DFT results

[vdW-DF2] SiH3(NEt2) adsorbed on bare W(110), molecular adsorbate, areal density 0.88 nm⁻²: length of the shortest adsorbate-to-surface Si-W bond = 2.61 Å
[rev-vdW-DF2] SiI2OH adsorbed on Si-terminated tetragonal WSi2(112) (remark: some starts fell apart, so it may be short-lived): d(Si_ads–W_surf), shortest = 2.47 Å, d_min(Si_ads-Si_surf) = 2.79 Å, d(I_ads–Si_surf), shortest = 2.68 Å, O-H bond length of the adsorbed species = 0.98 Å, O-Si bond length of the adsorbed species = 1.65 Å, longest intra-adsorbate Si-I bond length = 2.77 Å